According to a mean-field microkinetic model on optB88-vdW//rev-vdW-DF2 (worse than guessing on published processes), thermal ALD of TiAl on Al-terminated γ-TiAl(110) from Ti(N(CH3)2)2Cl2, then AlCl3, then H2 (doses: 10 Pa for 2 s then 100 Pa for 10 s then 100 Pa for 10 s, with 5 s purges) (remark: this model missed its lab check; growth from the precursor alone may be false; the model has no sink for the precursor's carbon, so any that stays limits growth; saturation is unsure, as dense layers rebuild the surface; etching, with solid C favoured; that may be false, as this functional puts deposition too far uphill; the amount may depend on the film's assumed reach) has a net per-cycle Al growth at 400 °C of -7.5 atoms/nm² and a net per-cycle Ti growth at 400 °C of -7.5 atoms/nm².